Computed values

formula  case  method  remark  result
amorphous Ga-Zn oxide (Ga:Zn = 5:1)  Zn atom (bonded to 5 O; to 4 O without the defect; 2.72 Å from the defect) at interstitial H (charge -1; as a hydroxyl; nearest metals Ga at 2.6 Å, Zn at 2.7 Å, Ga at 3.1 Å, Ga at 3.2 Å and Ga at 3.3 Å)  LAK on r²SCAN geometries  such values missed their lab check; a learned potential made the glass; metals trap two of the electrons, and in HSE06 such forms are almost never as stable as charge +1; includes a lasting rearrangement of the glass  electric quadrupole interaction constant C_Q(⁶⁷Zn) 15.8 MHz
HfO$_{2}$ (polar orthorhombic, No. 29) doped with Y and Ta on 12.5% and 12.5% of the cation sites respectively  zero stress, one Hf$_{24}$Y$_{4}$Ta$_{4}$O$_{64}$ special quasirandom structure (SQS)  HSE06  -  mean static relative permittivity at constant strain 22.6; static dielectric constant along the long a axis at fixed strain 19.6; static relative permittivity ε$_{r}$ along the b axis at constant strain 24.7; static relative permittivity ε$_{r}$ along the polar c-axis at constant strain 23.5